Simulation summary

Task: estimate the PET-OMat-S (machine-learned potential) result for FePd9 (P-6m2).
Answer: second-order elastic constant C44 31.50 GPa

Q: What does DFT-PBE give for monoclinic AuRuV2O7 (C2)?
A: The mean atomic volume is 13.2 A^3/atom.

Q: What does revPBE give for rhombohedral Fe4Pd2AlBi (R3m)?
A: The electronic density of states near the Fermi level (within about 0.2 eV) is 0.537 states/eV per atom, the spin polarization around the Fermi energy is -30.19 % and the largest local magnetic moment (spin contribution) is 3.053 μ_B.

Q: What does GFN1-xTB (tight binding) give for monoclinic InGa5N6 (Cm) (+2% axial strain in the [001] direction)?
A: The mean atomic volume is 13.7 A^3/atom.

Task: estimate the GFN1-xTB (tight binding) result for trigonal AlB5N4As2 (P3m1).
Answer: calculated energy gap 0.00 eV

Task: estimate the vdW-DF-cx result for monoclinic PbZnS2 (Cm).
Answer: mean atomic volume 23.5 A^3/atom

Task: estimate the DFT (LDA) result for orthorhombic InGaP2 (Pmn21).
Answer: hole effective mass m_h* harmonically averaged over directions 0.160 m₀

Q: What does DFT-PBEsol give for monoclinic In4P2AsSb (Cm)?
A: The cell parameter a is 14.27 Å, the cell length b is 4.303 Å, the lattice parameter c is 7.463 Å, the crystal density is 5.285 g/cm3, the average nearest-neighbor distance ⟨d_NN⟩ is 2.589 Å and the conventional unit-cell parameter β is 100.1 degrees.